We ran r2SCAN+rVV10 on orthorhombic La₄IrSe₃ [No. 65] and found that its principal EFG component V_zz at the Ir site is 44.5 ×10²¹ V/m², its electric field gradient asymmetry η at the iridium nucleus is 0.57, its magnitude of the Ir quadrupole coupling constant is 879 MHz and its highest nuclear quadrupole resonance frequency of iridium is 462 MHz. When Rb2HgU3Se8 [P1] is calculated with r2SCAN+rVV10, the principal EFG component V_zz at the Hg site is 11.4 ×10²¹ V/m², the electric field gradient asymmetry η at the mercury nucleus is 0.83, the magnitude of the Hg quadrupole coupling constant is 107 MHz and the highest nuclear quadrupole resonance frequency of mercury is 59.2 MHz. We ran r²SCAN on LaYAuSi3 [Fmmm] and found that its principal EFG component V_zz at the Au site is 8.57 ×10²¹ V/m², its electric field gradient asymmetry η at the gold nucleus is 0.55, its magnitude of the Au quadrupole coupling constant is 113 MHz and its highest nuclear quadrupole resonance frequency of gold is 59.5 MHz. When orthorhombic Mg₅Pd₂Pt [No. 55] is calculated with r²SCAN, the principal EFG component V_zz at the Pt site is -2.61 ×10²¹ V/m² and the electric field gradient asymmetry η at the platinum nucleus is 0.44. When orthorhombic RhPd₂PtSn₂ [No. 26] is calculated with r²SCAN, the principal EFG component V_zz at the Pt site is 9.82 ×10²¹ V/m² and the electric field gradient asymmetry η at the platinum nucleus is 0.59. When BaAu2 [P6/mmm] is calculated with r²SCAN, the principal EFG component V_zz at the Au site is 26.7 ×10²¹ V/m² and the electric field gradient asymmetry η at the gold nucleus is 0.00. When monoclinic SrPtAuSb₂ [No. 11] is calculated with r²SCAN, the principal EFG component V_zz at the Pt site is -7.94 ×10²¹ V/m² and the electric field gradient asymmetry η at the platinum nucleus is 0.19. When Rh5IrIn6 [P2/m] is calculated with r²SCAN, the principal EFG component V_zz at the Ir site is 6.22 ×10²¹ V/m², the electric field gradient asymmetry η at the iridium nucleus is 0.24, the magnitude of the Ir quadrupole coupling constant is 123 MHz and the highest nuclear quadrupole resonance frequency of iridium is 62.0 MHz.